{"compound": "MoP₂ (molybdenum diphosphide)", "space_group": "Cmc2₁", "method": "rev-vdW-DF2", "remark": "not checked against measurements", "E_f (from solid Mo and black phosphorus) [eV per atom]": -0.6}
{"compound": "Hf₀.₅Zr₀.₅O₂:Er (6.25 cat%) in the monoclinic P21/c phase with compensating V_O on 1.56% of sites", "system": "in-plane cell vectors of the polar phase's (001) plane scaled by +2% biaxial strain, own orientation of lowest energy, one special quasi-random Hf₁₅Zr₁₅Er₂O₆₃ cell", "method": "r2SCAN+rVV10", "effective coordination number (ECN) of Er": 6.8, "mean bond distance of Er to its bonded neighbours [Å]": 2.259, "effective coordination number (ECN) of Hf": 6.6, "mean bond distance of Hf to its bonded neighbours [Å]": 2.122, "effective coordination number (ECN) of Zr": 6.6, "mean bond distance of Zr to its bonded neighbours [Å]": 2.136}
{"compound": "amorphous InGaZnO₄ generated with a cooling rate of 270 K/ps", "system": "O atom (bonded to 1 In and 2 Ga; 2.93 Å from the defect) at an O vacancy holding one H (charge -1; as H on metal; the missing O was bonded to 2 In and 1 Ga; nearest metals Ga at 1.6 Å, In at 2.1 Å, In at 2.7 Å, Ga at 3.5 Å and Ga at 3.6 Å)", "method": "r²SCAN", "remark": "not checked against measurements; a learned potential made the glass; it may ionize in a larger cell; metals trap two of the electrons, and in HSE06 such forms are almost never as stable as charge +1; without the cell's charged background, about 0.2 eV higher per unit of positive charge; with the core hole its sign may differ", "initial-state oxygen 1s core-electron binding energy minus its mean value in the film without defects [eV]": 0.02, "initial-state ΔBE(O 1s) vs. the same atom without the defect [eV]": -0.11}
{"compound": "solid Ga(C6H14PSe2)3 (C6H14PSe2 has SMILES CC(C)P(=[Se])([Se-])C(C)C)", "system": "molecular solid crystallizing in P21/c, primitive cell containing 4 formula units", "method": "r2SCAN-D4//rev-vdW-DF2", "remark": "the same calculation in rev-vdW-DF2 missed its lab check on differences between like compounds; the molecule's bonding changes as it leaves the crystal", "electronic energy change on sublimation (no vibrational terms) [kJ mol⁻¹]": 183.0, "ΔH_sub(298 K) estimated as ΔE_static − 2RT [kJ mol⁻¹]": 178.0, "ΔE_disp (D4 part of the static sublimation energy) [kJ mol⁻¹]": 121.7}
{"compound": "gas-phase reaction BH3(CO) → BH3 + CO", "method": "PBE0-D3(BJ)", "B-C bond distance to the departing ligand in the reactant complex [Å]": 1.511, "total Mayer-Wiberg bond order to the leaving ligand": 1.13, "relaxed bond force constant k_relaxed for the bond that dissociates [N/m]": 338, "Bader fragment charge of the leaving ligand before dissociation [e]": -0.24, "electronic dissociation energy with fragments kept at their geometries in the reactant [kJ mol⁻¹]": 204}
{"compound": "α-quartz SiO2", "space_group": "P3221", "system": "Cr on Si's site, charge 0, spin 1, about C2 symmetry, nucleus: Cr with 4 O at 1.74 Å, part of the defect and with the most spin", "method": "DD-PBE0 on HSE06 geometries", "remark": "not checked against measurements", "eQV_zz/h at the ⁵³Cr nucleus [MHz]": 2.37}
{"compound": "the reaction SiCl3N(CH3)2* → SiCl2N(CH3)2* + Cl* on Co/Si-terminated CoSi(100)", "method": "RPBE//rev-vdW-DF2", "remark": "not checked against measurements; an adsorbed state has a lower form, perhaps behind a barrier", "ΔEr (each adsorbed species calculated separately) [eV]": -1.09}
{"compound": "amorphous In-Ga-Zn-O (In:Ga:Zn = 1:2:1)", "system": "Zn atom (bonded to 4 O; 3.86 Å from the defect) at an O vacancy holding one H (charge +1; as H on metal; the missing O was bonded to 1 In and 2 Ga; nearest metals Ga at 1.8 Å, In at 1.9 Å, Ga at 2.2 Å, Ga at 3.6 Å and Ga at 3.7 Å)", "method": "r²SCAN", "remark": "not checked against measurements; a learned potential made the glass; includes a lasting rearrangement of the glass; without the cell's charged background, about 0.2 eV higher per unit of positive charge; with the core hole its sign may differ", "initial-state zinc 1s core-electron binding energy minus its mean value in the film without defects [eV]": -0.19, "initial-state ΔBE(Zn 1s) vs. the same atom without the defect [eV]": 0.07}